stannite-type Cu2CoSnSe4, copper-site zinc, 1 in 8 by SCAN+rVV10 → calculated gap between filled and empty levels 0.000 eV
As4S3Te3, Bi substituting for Te (6-fold site) in a sheet, 1 in 6 by r2SCAN+D3(BJ) → calculated gap between filled and empty levels 0.000 eV
Be6Cd2Zn4Te11Br in P3m1, far pair by DFT (r2SCAN) → calculated gap between filled and empty levels 1.027 eV
skippenite (Bi2Se2Te) in R-3m, P substituting for Te, 1 in 7 by HSE06+D3(BJ) → calculated gap between filled and empty levels 0.000 eV